RPBE predicts that the Σ7 (321) symmetric tilt boundary about [-111] in CsCl-type RuAl with silicon in place of ruthenium (solute coverage of 1.0 nm⁻²) (remark: not checked against measurements) has a segregation energy from the same sort of site in bulk RuAl (negative if bound) (most stable site) of -1.09 eV.